Calculated properties

r2SCAN predicts that ScNiPt$_2$ [P4/mmm, #123] has a states at Fermi level with spin-orbit coupling of 0.49 per eV per atom and a cohesive energy with spin-orbit coupling of 5.63 eV/atom.
r2SCAN+rVV10 gives BaPdSb [I41md] a states at Fermi level with spin-orbit coupling of 0.53 per eV per atom.